Calculated properties

HSE06@PBE run on barium cadmium tantalate (Ba3CdTa2O9) [P-3m1], biaxially strained by +1.5% in the (0001) plane finished: calculated bandgap = 5.1 eV
GW (G0W0@PBE) run on indium phosphide (InP), biaxially strained by -0.5% in the (001) plane finished: calculated bandgap = 1.0 eV; vs experimental value: unstrained InP (sphalerite, F-43m): band gap 1.35 eV (at Γ)
MACE-MPA-0 (machine-learned potential) run on InBAlN3 [P21], -3.6% uniaxial deformation along [010] finished: cell volume per atom = 10 Å3/atom
SevenNet-l3i5 (machine-learned potential) run on InGaAlAs3 [Cm] finished: incompressibility = 57 GPa